First-principles data

formula, space group, case, functional, remark, vertical emission energy for radiative capture of an electron by the defect in charge state +1 [eV], "vertical excitation energy from the VBM to the defect level, initial charge state +1 [eV]"
hafnium oxide, "Pca21, no. 29", "Y_Hf center, net spin 2 μB at charge +1 and 1 μB at charge 0", DD-r²SCAN, the same atoms are lower as another defect; such values missed their lab check, 4.64, 2.23